Computed values

crystal & case & method & remark & result \\
\hline
OH-terminated amorphous HfO$_2$ (6.7 OH nm⁻²) & reaction O-H* + Hf(MeCp)2Me(OMe) → O-Hf(MeCp)2Me* + MeOH (Hf(MeCp)2Me(OMe) = methoxo(methyl)bis(methylcyclopentadienyl)hafnium) at a full inhibitor layer of bis(dimethylamino)dimethylsilane (bound by SiMe2(NMe2)2 + H* → SiC4H12N* + C2H7N; 1.7 per nm²), 1.19 nm² periodic slab, gas held at 10 Pa & transition-state theory on ωB97M-V//r2SCAN+rVV10 & not checked against measurements; a surface atom is drawn up, over an unknown barrier; from a constrained structure, not a true saddle; one patch of a glass that a learned potential made; with estimated vibrations & Arrhenius activation energy E$_a$ with the adsorbed state as initial state, T = 250 °C 1.81 eV; log10(k/s⁻¹) from the adsorbed state at 250 °C -6.6; log10 of the reactive sticking coefficient at 250 °C -19.8 \\
gas-phase reaction HfCpCl3 + Si(OH)2(OSiH3)2 → Hf(OSi(OH)(OSiH3)2)Cl3 + CpH & second reactant: a molecular model of a geminal silanol; surface modeled: silica & transition-state theory with Eckart tunneling on PW6B95-D3(BJ)//ωB97X-D3(BJ) & not checked against measurements; another of the model's groups binds in the highest saddle, which may lie too low; part of the path wasn't followed, so the barrier may be higher & decadic logarithm of the reaction rate constant in cm³ per molecule per second at 100 °C in the high-pressure limit -23.7; decadic logarithm of the reaction rate constant in cm³ per molecule per second at 200 °C in the high-pressure limit -22.6; decadic logarithm of the reaction rate constant in cm³ per molecule per second at 300 °C in the high-pressure limit -21.8; decadic logarithm of the reaction rate constant in cm³ per molecule per second at 400 °C in the high-pressure limit -21.2 \\
diamond (C) & $\mathrm{H_{C}}$, Q = -1 e, N$_{unpaired}$ = 2, off-site relaxation of H, free-carrier scattering omitted, N$_{defect}$ = 1 x 10^20 cm^-3, at 300 K within the RTA & PBEsol (partly with r2SCAN force constants) + T-matrix and Boltzmann transport & the same calculation in r2SCAN missed its lab check on dopants that give free carriers; leaves out scattering by the defect's spin or reorientation; from a small supercell, whose images affect the defect strongly & ν at 50% cumulative κ$_L$ 6.6 THz; MFP at the 50% point of the phonon thermal conductivity accumulation function 1100 nm \\
β-Si3N4(0001) with 6.0 NH2 and 6.0 NH per nm² & reaction N-Ta(NtBu)(NEt2)2* + NH3 → N-Ta(NtBu)(NH2)(NEt2)* + HNEt2 (co-reactant's ligand exchange; following N-H* + Ta(NtBu)(NEt2)3 → N-Ta(NtBu)(NEt2)2* + HNEt2; the grafted Ta is bonded to one NH of the surface), 1.50 nm² cell & ωB97M-V//r2SCAN+rVV10 & r2SCAN+rVV10 missed its lab check on barriers & activation barrier from the adsorbed state 1.12 eV; apparent activation energy (TS relative to the separated reactants) 0.58 eV; reverse reaction barrier relative to the adsorbed product state 0.52 eV; overall energy barrier including desorption (largest rise from any state to a later one) 1.12 eV \\
the fifth transition state in the aqueous cleavage of the Si-N bond of Si(NH2)3-NHSi(CH3)3 (a cluster model of SiCN) by water (helped by H3PO4) & 3 further explicit waters, etchant at 1 mol/L, associative path; at this point: H transfer & ωB97M-V/SMD//B3LYP-D4 & the vibrations don't confirm a saddle & Si–N(leaving group) Wiberg bond index 0.73; IAO-derived charge of the silicon center 1.72 e; partial charge on the leaving nitrogen from intrinsic atomic orbital analysis -1.18 e \\
the gas-phase dissociative electron attachment e⁻ + Si(OEt) → Si + OEt⁻ & - & CCSD(T)//ωB97X-D3(BJ) & not checked against measurements & 0 K thermochemical threshold energy 2.89 eV \\
sinoite (Si$_2$N$_2$O) & $\mathrm{N_{O}}$-$\mathrm{O_{N}}$, charge -2, atom: Si with 3 N at 1.80 to 1.81 Å, 1 O at 2.27 Å and 1 Si at 2.39 Å, 1.3 Å from the defect & r2SCAN ΔSCF & such values missed their lab check; the frozen core may make Si's shifts 10 to 20% too large & Si 2p core-level binding energy shift from the defect-free crystal -2.24 eV; initial-state term of ΔE$_B$(Si 2p) (defective minus perfect crystal) -1.65 eV; final-state contribution to the Si 2p core-level shift relative to the perfect crystal -0.59 eV \\
reaction Ta(N(CH3)2)4(NH2)* → Ta(HN(CH3)2)(N(CH3)2)3(NH)* on N-terminated ε-TaN(10-11) & - & harmonic transition-state theory on optB88-vdW//rev-vdW-DF2 & the same calculation in rev-vdW-DF2 missed its lab check on barriers & log10 k$_{fwd}$ (s⁻¹) at 200 °C 2.4; log10 k$_{fwd}$ (s⁻¹) at 300 °C 4.1; log10 k$_{fwd}$ (s⁻¹) at 400 °C 5.3; 300 °C reverse rate constant, log10(k/s⁻¹) 0.6 \\